Simulation summary

At the r²SCAN+rVV10 level, CaYPTe (No. 160) shows a net moment of 0.0 μB per atom. According to r2SCAN, Ti5Si2O (Pnma) (remark: the magnetic order is undecided) has a net moment of 0.0 μB per atom. According to r2SCAN, AuGe2BO6 (No. 1) has a net moment of 0.0 μB per atom. At the r²SCAN+rVV10 level, Ta2O5(CO2) (P-1) shows a net moment of 0.0 μB per atom. According to r²SCAN+rVV10, Pd3SnO5 (Pmmm) (remark: the magnetic order is undecided) has a net moment of 0.1 μB per atom. At the r2SCAN level, ZnH2 (I-42d) shows a net moment of 0.0 μB per atom. At the r²SCAN+rVV10 level, CoGaTaS5 (P3m1) (remark: the magnetic order is undecided) shows a net moment of 0.1 μB per atom. At the r²SCAN+rVV10 level, Th2PTe (R-3m) shows a net moment of 0.0 μB per atom. According to r2SCAN, Hf2Fe9Ge4Si2 (No. 166) has a net moment of 0.5 μB per atom. At the PBEsol level, LiMnC (P4/nmm) (remark: the magnetic order is undecided) shows a net moment of 0.3 μB per atom. According to r2SCAN, Y3AcAu4Sn4 (No. 215) has a net moment of 0.0 μB per atom. According to r²SCAN+rVV10, Mn2CrSbS6 (No. 8) (remark: the magnetic order is undecided) has a net moment of 0.0 μB per atom. According to r2SCAN, Hf3WN6 (No. 163) has a net moment of 0.0 μB per atom. According to r2SCAN, HfFe4As2 (P42/mnm) has a net moment of 1.4 μB per atom. At the r²SCAN+U level, yttrium chromite (No. 161) shows a net moment of 0.0 μB per atom. According to r²SCAN+rVV10, La2SiN2S2 (C2/c) has a net moment of 0.0 μB per atom. According to r2SCAN, Co10AlB3 (Fm-3m) has a net moment of 0.9 μB per atom. According to r²SCAN+rVV10, NiRh2Sb3 (No. 11) has a net moment of 0.0 μB per atom. According to r2SCAN, GeTaN3 (P61) has a net moment of 0.0 μB per atom. At the r²SCAN+rVV10 level, CsNaPdTe2 (No. 36) shows a net moment of 0.0 μB per atom. According to r2SCAN, distrontium germanide (No. 225) has a net moment of 0.0 μB per atom. According to r²SCAN+rVV10, La3As4 (Cm) has a net moment of 0.0 μB per atom. At the r²SCAN+rVV10 level, MgGeBi2 (No. 160) shows a net moment of 0.0 μB per atom. According to r²SCAN+rVV10, CoPt2IrTe6 (No. 2) (remark: the magnetic order is undecided) has a net moment of 0.1 μB per atom.